Simulation summary

DFT-r2SCAN run on Sc₂C (discandium carbide) (Fd3̄m) finished: ε″ (interband, 3 eV) = 4.9, ε″ (interband, 5 eV) = 8.4
DFT-r2SCAN run on AuTa₃N (Cmcm) finished: ε″ (interband, 0.5 eV) = 51, ε″ (interband, 0.75 eV) = 43, ε″ (interband, 1 eV) = 40, ε″ (interband, 1.25 eV) = 36, ε″ (interband, 1.5 eV) = 29, ε″ (interband, 2 eV) = 22